Within ωB97M-V//ωB97X-D3(BJ), gaseous As(NEtMe)2(OH) (name: bis(ethylmethylamino)(hydroxy)arsine) is found to have a proportion of N 2p character in the vertically ionised molecular orbital of 63 %, a proportion of H 1s character in the vertically ionised molecular orbital of 13 %, a proportion of As 4p character in the vertically ionised molecular orbital of 11 %, a proportion of C 2p character in the vertically ionised molecular orbital of 5 %, a proportion of As 4s character in the vertically ionised molecular orbital of 4 % and an RMS radius of the orbital vacated by vertical ionization of 1.9 Å.
gaseous Cu(nacnac)(OH2) (name: aqua(N,N'-dimethyl-2,4-pentanediiminato)copper) was studied in ωB97M-V//ωB97X-D3(BJ), where its proportion of N 2p character in the vertically ionised molecular orbital equals 46 %, its proportion of C 2p character in the vertically ionised molecular orbital equals 42 %, its proportion of H 1s character in the vertically ionised molecular orbital equals 5 %, its proportion of Cu 3d character in the vertically ionised molecular orbital equals 4 % and its RMS radius of the orbital vacated by vertical ionization equals 2.0 Å.
Within ωB97M-V//ωB97X-D3(BJ), gaseous V(NtBu)H3 (name: (tert-butylimido)trihydridovanadium) is found to have a proportion of N 2p character in the vertically ionised molecular orbital of 48 %, a proportion of V 3d character in the vertically ionised molecular orbital of 29 %, a proportion of C 2p character in the vertically ionised molecular orbital of 16 %, a proportion of H 1s character in the vertically ionised molecular orbital of 4 % and an RMS radius of the orbital vacated by vertical ionization of 1.6 Å.